First-principles data

Calculations on GeBi2SeTe3 [R3m] with LDA yield an elastic constant C44 of 37.60 GPa and a Poisson's ratio (Hill average) of 0.238. Calculations on hexagonal PdNi$_5$ [P-6m2, #187] with PET-OMat-S (machine-learned potential) yield an elastic constant C44 of 48.50 GPa, a Poisson's ratio (Hill average) of 0.345, a longitudinal speed of sound in a polycrystal of 5.452 km/s, a transverse speed of sound in a polycrystal of 2.651 km/s and an elastic Debye temperature of 390.5 K. Calculations on HfTiWN3 [I4mm] with MACE-MPA-0 (machine-learned potential) yield an elastic constant C44 of 60.02 GPa, a Poisson's ratio (Hill average) of 0.341, a longitudinal speed of sound in a polycrystal of 5.869 km/s, a transverse speed of sound in a polycrystal of 2.883 km/s and an elastic Debye temperature of 436.4 K. Calculations on hexagonal Sc$_3$Cu$_4$Si$_2$ [P-62m, #189] with PET-MAD-S 1.6 (machine-learned potential) yield an elastic constant C44 of 78.73 GPa, a Poisson's ratio (Hill average) of 0.253, a longitudinal speed of sound in a polycrystal of 5.936 km/s, a transverse speed of sound in a polycrystal of 3.416 km/s and an elastic Debye temperature of 454.7 K. Calculations on tetragonal TaAgGa [P4/nmm, #129] with PET-MAD-S 1.6 (machine-learned potential) yield an elastic constant C44 of 37.90 GPa, a Poisson's ratio (Hill average) of 0.375, a longitudinal speed of sound in a polycrystal of 3.766 km/s, a transverse speed of sound in a polycrystal of 1.684 km/s and an elastic Debye temperature of 219.7 K. Calculations on trigonal CaScCu$_2$Ga$_2$ [P-3m1, #164] with MACE-MPA-0 (machine-learned potential) yield an elastic constant C44 of 26.73 GPa, a Poisson's ratio (Hill average) of 0.235, a longitudinal speed of sound in a polycrystal of 4.429 km/s, a transverse speed of sound in a polycrystal of 2.607 km/s and an elastic Debye temperature of 322.2 K. With PBEsol, we obtain for rhombohedral HfNiSi$_4$ [R-3m, #166] an elastic constant C44 of 94.64 GPa, a Drude plasma energy (mean over directions) of 3.492 eV, a Drude plasma energy (along c) of 4.111 eV, a resistivity times mean free path, ρλ (mean over directions) of 19.90 10⁻¹⁶ Ω m², a Poisson's ratio (Hill average) of 0.284 and a longitudinal speed of sound in a polycrystal of 6.139 km/s. Calculations on tetragonal BaSr$_2$Zn [P4mm, #99] with PET-OMAD-S (machine-learned potential) yield an elastic constant C44 of 11.29 GPa, a Poisson's ratio (Hill average) of 0.205, a longitudinal speed of sound in a polycrystal of 2.763 km/s, a transverse speed of sound in a polycrystal of 1.683 km/s and an elastic Debye temperature of 160.1 K. Calculations on rhombohedral Cs$_4$BeSb$_2$ [R-3m, #166] with MACE-MPA-0 (machine-learned potential) yield an elastic constant C44 of 3.83 GPa, a Poisson's ratio (Hill average) of 0.363, a longitudinal speed of sound in a polycrystal of 2.145 km/s, a transverse speed of sound in a polycrystal of 0.996 km/s and an elastic Debye temperature of 90.99 K. Calculations on tetragonal MgSnP$_2$ [I-42d, #122] with r2SCAN yield an elastic constant C44 of 41.98 GPa, a highest zone-centre vibration of the computed cell of 365.6 cm⁻¹, a Poisson's ratio (Hill average) of 0.296, a longitudinal speed of sound in a polycrystal of 5.499 km/s, a transverse speed of sound in a polycrystal of 2.958 km/s and an elastic Debye temperature of 336.5 K. Calculations on Ge9Si [R3m] with PET-OMat-S (machine-learned potential) yield an elastic constant C44 of 39.64 GPa, a Poisson's ratio (Hill average) of 0.195, a Vickers hardness (empirical estimate) of 6.680 GPa, a longitudinal speed of sound in a polycrystal of 4.927 km/s, a transverse speed of sound in a polycrystal of 3.033 km/s and an elastic Debye temperature of 347.6 K. Calculations on hexagonal Lu$_2$ZnC [P6$_3$/mmc, #194] with PET-OMat-S (machine-learned potential) yield an elastic constant C44 of 22.38 GPa, a Poisson's ratio (Hill average) of 0.297, a longitudinal speed of sound in a polycrystal of 3.562 km/s, a transverse speed of sound in a polycrystal of 1.915 km/s and an elastic Debye temperature of 235.5 K.